DFT results

At the rev-vdW-DF2 level, the band of the C-C stretch of CH3 bonded to C (mixed with the Si-O stretch of O bonded to C and Si; O-C stretch of CH2 bonded to C and O; one mode per cell) at the reacting site after the step O-H* + SiMe3(OEt) → O-SiMe2(OEt)* + CH4 on low-cristobalite SiO2(101) (single-silanol coverage: 4.9 nm⁻²) (1.6 nm² cell) (remark: the product may have lower forms) shows an average length of the bonds undergoing the stretching vibration of 1.513 Å.